Q: What does r²SCAN+rVV10 give for the band of the rock of GeH3 bonded to Si (mixed with the motion of the slab's own bonds; 4 modes per cell) at the reacting site after the step Ge2H6(g) → GeH3* + GeH3* (at two neighbouring top atoms (bare Si and bare Si)) on H/Si(111) (H-capped everywhere but the reacting site) (cell area 1.2 nm²) (remark: the product may have lower forms; less sure, as it couples to atoms that were held)?
A: The harmonic wavenumber (intensity-weighted mean) is 472 cm-1 and the harmonic wavenumber with D in place of H is 397 cm-1.

Task: estimate the rev-vdW-DF2 result for the band of the O-H stretch of hydrogen-bonded OH bonded to Si (the higher in wavenumber of 2 such; one mode per cell) at the reacting site after the step Hf-O-H* + InMe3 → Hf-O-InMe2* + CH4 (earlier: HfCl4 binds at O-H and loses Cl as HCl, then H2O replaces the grafted group's Cl with OH, releasing HCl (three times)) on α-cristobalite SiO2(101) surface with 4.9 single silanol groups per nm² (cell area 1.6 nm²) (remark: such values missed their lab check in r2SCAN+rVV10; the product may have lower forms).
Answer: harmonic wavenumber 3282 cm-1

Q: What does rev-vdW-DF2 give for the band of the twist of CH2 bonded to two C (mixed with the bend of CH bonded to two C and Ru; wag of CH2 bonded to C and Ir; the lower in wavenumber of 2 such; one mode per cell) at the reacting site after the step Ru(EtCp)2 → C14H17Ru* + H* (Ru(EtCp)2 dissociates at a C-H bond of an ethyl's CH3) on clean (111) surface of iridium (cell area 1.0 nm²) (remark: such values missed their lab check in r2SCAN+rVV10; the product may have lower forms)?
A: The harmonic wavenumber is 1056 cm-1.

Task: estimate the GGA-PBEsol result for the band of the bend of OH bonded to Ga and In (the lower in wavenumber of 2 such; one mode per cell) at the reacting site after the step O-H* + O-Si(SiCl3)Cl2* → (O)2Si(SiCl3)Cl* + HCl (earlier: Si2Cl6 binds at O-H and loses Cl as HCl; SiCl3 = trichlorosilyl) on amorphous InGaZnO4 with 6.9 OH per nm² (1.2 nm² cell) (remark: such values missed their lab check in r2SCAN+rVV10; one small patch, and a learned potential made the glass; another conformer than in r2SCAN+rVV10; the product may have lower forms; less sure, as it couples to atoms that were held).
Answer: harmonic wavenumber 434 cm-1

Q: What does GGA-PBEsol give for the band of the antisymmetric N-H stretch of weakly hydrogen-bonded NH2 bonded to Hf and Si (one mode per cell) at the reacting site after the step N-Hf(NH2)(NEtMe)2* + NH3 → N-Hf(NH2)2(NEtMe)* + HNEtMe (earlier: Hf(NEtMe)4 binds at N-H and loses NEtMe as HNEtMe, then NH3 replaces the grafted group's NEtMe with NH2, releasing HNEtMe) on β-Si3N4(0001) functionalized with NH2 at 6.0/nm² and NH at 6.0/nm² (cell area 1.5 nm²) (remark: such values missed their lab check in r2SCAN+rVV10; the product may have lower forms)?
A: The harmonic wavenumber is 3446 cm-1.

Task: estimate the r²SCAN result for the P–vacancy complex (PN–VN) in GaN (charge +1, C1 symmetry, local vibrational mode: the 2nd highest of 3, in a phonon gap) (remark: its lab check passed, but had no case like this).
Answer: harmonic wavenumber 474 cm-1

Q: What does r²SCAN+rVV10 give for a loss peak (mostly the O-H stretch of weakly hydrogen-bonded OH bonded to three La) in the infrared difference spectrum (after less before, reacting groups only, field normal to the surface, 20 cm-1 line width) of the step O-H* + HfCl4 → O-HfCl3* + HCl on hydroxylated h-La2O3(0001) (10.0 OH nm⁻²) (cell area 1.2 nm²) (remark: such values missed their lab check in r2SCAN+rVV10; one of several forms of this termination; the product may have lower forms)?
A: The harmonic wavenumber is 3719 cm-1.

Q: What does HSE06 at r²SCAN's lattice give for the Ge–N complex (Ge_Al–N_i) in AlN (charge 0, Cs symmetry, local vibrational mode: the only one, an asymmetric N-N-Ge stretch)?
A: The harmonic wavenumber is 1191 cm-1.

Task: estimate the GGA-PBEsol result for the band of the antisymmetric C-H stretch of CH3 bonded to Si (6 modes per cell) at the reacting site after the step SiMe3(NMe2) → SiMe3* + NMe2* on Ge(100)-p(2×2) (clean, buckled dimers) (cell area 1.3 nm²) (remark: the product may have lower forms).
Answer: harmonic wavenumber (intensity-weighted mean) 3028 cm-1

Q: What does r²SCAN+rVV10 give for the band of the C-H stretch of CH bonded to two C and Rh (the lower in wavenumber of 2 such; one mode per cell) at the reacting site before the step C5H5* + H* → CpH (earlier: CpH dissociates at a bond to H) on clean (111) surface of rhodium (cell area 1.0 nm²) (remark: such values missed their lab check in r2SCAN+rVV10)?
A: The harmonic wavenumber is 3111 cm-1, the anharmonic wavenumber (Morse estimate) is 2981 cm-1 and the harmonic wavenumber with D in place of H is 2294 cm-1.

Q: What does GGA-PBEsol give for the band of the symmetric Si-C stretch of CH3 bonded to Si (one mode per cell) at the reacting site after the step SiMe3(NMe2) → SiMe3* + NMe2* on clean (100) surface of copper (cell area 1.0 nm²) (remark: such values missed their lab check in r2SCAN+rVV10; the product may have lower forms)?
A: The harmonic wavenumber is 593 cm-1.

Task: estimate the HSE06 at r²SCAN's lattice result for the N–N complex (NO–NO) in HfO2 (Pca21, No. 29) (charge +3, at a 3-fold site of O and a 4-fold site of O, C1 symmetry, local vibrational mode: the only one, mainly a stretch of N-N) (remark: its lab check passed, but had no case like this).
Answer: harmonic wavenumber 2036 cm-1